With r2SCAN+rVV10, we obtain for CdYAsSe [R3m] a V/N of 31 Å³ per atom.
With r2SCAN+D3(BJ), we obtain for SnPtS2Se2 [P-3m1] (-2% (0001) biaxial strain) (remark: without LO-TO splitting) a highest-frequency Γ mode without LO–TO splitting of 360 cm^-1.
With GGA-PBEsol, we obtain for V2WMo [Fm-3m] (at 1.5 GPa) (remark: without LO-TO splitting) a highest-frequency Γ mode without LO–TO splitting of 298 cm^-1.
Calculations on FeAuF6 [R-3] (+1.6% (10-10) biaxial strain) with r2SCAN+rVV10 yield a V/N of 13 Å³ per atom.